{"compound": "Ga2AlAs3", "space_group": "P21", "system": "S substituting for As (next to 3 Al and 1 Ga), 1 in 12", "method": "r²SCAN", "cell length a [Å]": 4.049, "lattice parameter b [Å]": 6.542, "c [Å]": 10.51, "mean dopant–neighbour distance over the 4 closest atoms [Å]": 2.471, "relative change in mean atomic volume [%]": -0.097}